According to PET-OMAD-S (machine-learned potential), a neutral Mg-site vacancy (VMg) in Mg₂RuPt₉ intermetallic (space group No. 123) (24-atom cell, from the pure elements) has a defect formation energy of 3.1 eV.
At the HSE06 hybrid DFT level, V2PdNi (space group Cmmm) shows a density of states within about 0.4 eV of the Fermi level of 0.613 states/eV per atom.
According to HSE06 hybrid DFT, Pd at the Ag position (PdAg) (4-fold site) in Sr₂Ag₃InBi₄ intermetallic (space group No. 21) (1 in 9) has a substitution energy of -0.6 eV.
According to DFT (PBEsol), Hf₃Ir₃GaGe₂ (hafnium iridium gallium germanide) (space group No. 189) has an energy of formation of -0.9 eV/atom.